Computed values

DFT-LDA gives CO2 (carbon dioxide) in P42/mnm (at 4 GPa) (remark: doubtful: the pseudopotential, basis or grid may have caused an error) a calculated electronic band gap of 6.52 eV.
SevenNet-l3i5 (machine-learned potential) gives Mg3Au2Zn in Cmmm (-3% uniaxial strain along [010]) an energy relative to the unstrained structure of 1.905 meV per atom and a uniaxial stress (tension positive) of -1.177 GPa.
GGA-PBEsol gives Ag4 Ba2 P1 Sn3 in P-4m2 (+1.5% shear strain between [110] and [001]) a D(E) averaged from about 0.2 eV below to about 0.2 eV above E_F of 0.431 states/eV per atom, an energy relative to the unstrained structure of 0.276 meV per atom and a tangential stress of 0.242 GPa.
PET-MAD-S 1.6 (machine-learned potential) predicts that Al1 Ba1 Ga2 Zn1 in I-4m2 has a shear modulus (VRH average) of 37.60 GPa, a Hill-averaged Young's modulus of 90.51 GPa, an elastic modulus C11 of 101.3 GPa, an elastic modulus C12 of 19.24 GPa, an elastic modulus C13 of 34.35 GPa and an elastic modulus C33 of 79.81 GPa.
MS2 gives MnCu4Hg5 in P4/mmm a net magnetization of 0.41 μ_B/atom.
r2SCAN meta-GGA gives Au2 Ba1 in P6/mmm a bulk modulus K of 51 GPa.
r2SCAN+D3(BJ)-ATM predicts that C4H20Cl6Ir2O6 in P-1 (-1.6% biaxial strain in the (001) plane) (remark: doubtful) has a harmonic average of the effective mass of holes over crystal directions of 7.985 m_e.
vdW-DF-cx gives Co1 Pd2 Pt1 Si4 in Pm a volume per atom of 14.1 Å³/atom.
rVV10 gives tetragonal CHN in I4mm (at 2 GPa) a m_e* of 1.38 m_e.
HSE12s gives Pb3MoO6 in C2/m a strong optical absorption onset E_onset at 10 μm⁻¹ of 3.068 eV, an optical reflectivity at a wavelength of 589 nm of 22.92 %, a refractive index at a wavelength of 589 nm of 2.837, an imaginary part of the refractive index at 589 nm of 0.001, a refractive index at a wavelength of 193 nm of 2.019 and an imaginary part of the refractive index at 193 nm of 1.447.
SG4 gives Au1 O2 V1 in R-3m (at 15 GPa) a D(E) averaged from about 0.2 eV below to about 0.2 eV above E_F of 0.625 states/eV per atom and a mean carrier speed at the Fermi energy of 3.220 10⁵ m/s.
HSE06 hybrid DFT predicts that O4 S3 Y4 in Amm2 has a volume per atom of 16.8 Å³/atom.